Computed values

Within r²SCAN, interstitial Mg in amorphous InGaZnO<sub>4</sub> (q = +2, mean over supercells) (remark: a learned potential made the glass) is found to have a Bader charge of Mg at the highest-energy point of the migration path of 1.74 e, a net spin moment at the migration saddle point of 0 Bohr magnetons, a closest-atom distance from Mg in the transition-state configuration for migration of 1.87 Å and a distortion energy of the amorphous matrix at the saddle point for migration of 3.53 eV.
Within HSE06, an O vacancy near the interface of amorphous Al2O3 on amorphous SiO2 (5.9 Å into the amorphous SiO2 from interface 2, at a site bonded to 2 Si) (remark: one site in one model) is found to have a net spin moment of the cell at charge +2 of 0.00 Bohr magnetons and a shortest Si···Si separation across the vacancy, charge state +2 of 4.40 Å.
La<sub>3</sub>Ge<sub>3</sub>Cl<sub>2</sub> (space group C2/m) (r2SCAN-relaxed structure, b < c < a) was studied in r²SCAN (remark: without dispersion, so weakly bound layers or chains may lie too far apart), where its average carrier speed at the Fermi level equals 3.63 ×10⁵ m/s.
Within HSE06 on r2SCAN geometries, Al-doped SiGe (F-43m, 6.25% of Si sites substituted, 1.5×10²¹ cm⁻³) (ordered alloy, neutral dopants in a periodic supercell, undoped r2SCAN lattice parameters, without SOC) (remark: not checked against measurements) is found to have a distance of the Fermi level below the top of the valence band when as many holes are added to the undoped host's rigid bands of 0.446 eV and a Fermi-level density of states N(E<sub>F</sub>) for the same number of holes in rigid host bands of 5.4e+21 per eV per cm³.